{"formula": "rhombohedral YLu2ScO6", "sg": "R3, no. 146", "xc": "DFT (PBEsol)", "hole mass (harmonic mean over directions) [m_e]": 1.210}
{"formula": "ZrTiSe4", "case": "sheet, both in-plane lattice constants changed by +1.6%", "xc": "PET-OMat-S (machine-learned potential)", "remark": "without LO-TO splitting", "top optical phonon [cm⁻¹]": 264}